formula	space group	system	theory	result
CaCuTeF	P4/nmm, no. 129	+1.5% biaxial (001) strain at constant perpendicular cell length	PBEsol+SOC	lowest zone-center optical phonon frequency (negative if imaginary) 28.50 cm-1
RbLiMg3O4	Cm, no. 8	-	DFT (r2SCAN)	lowest zone-center optical phonon frequency (negative if imaginary) 102.7 cm-1
ScAg5	P4/mmm, no. 123	-	DFT (r2SCAN)	lowest zone-center optical phonon frequency (negative if imaginary) 77.04 cm-1
Ag2SiS3	Cc	at 8 GPa	DFT (PBEsol)	lowest zone-center optical phonon frequency (negative if imaginary) 38.90 cm-1; mean electronic dielectric constant ε∞ 8.896; orientationally averaged refractive index in the long-wavelength limit 2.983
MnPt5	Cmmm	-	SevenNet-0 (machine-learned potential)	lowest zone-center optical phonon frequency (negative if imaginary) 48.66 cm-1
InSeH	P1, no. 1	-	r2SCAN+D3(BJ)	lowest zone-center optical phonon frequency (negative if imaginary) 39.36 cm-1
HfMnCuRh	F-43m, no. 216	lattice parameters set to HfMnIrRh values	PET-OMat-S (machine-learned potential)	lowest zone-center optical phonon frequency (negative if imaginary) 108.2 cm-1
In2AlP2N	P3m1, no. 156	-	PET-MAD-S 1.6 (machine-learned potential)	lowest zone-center optical phonon frequency (negative if imaginary) 46.90 cm-1
Hf3Sn	Pm-3m, no. 221	-	SevenNet-l3i5 (machine-learned potential)	lowest zone-center optical phonon frequency (negative if imaginary) 73.89 cm-1
CaSc2ZrO6	R-3, no. 148	-	hybrid DFT (HSE06)	lowest zone-center optical phonon frequency (negative if imaginary) 142.1 cm-1
ZrMoN2	Amm2, no. 38	-	PET-OMat-S (machine-learned potential)	lowest zone-center optical phonon frequency (negative if imaginary) 194.8 cm-1
CrB-type nickel monoboride	-	sheared by +4.5% between the [100] and [010] axes	hybrid DFT (HSE06)	lowest zone-center optical phonon frequency (negative if imaginary) 201.8 cm-1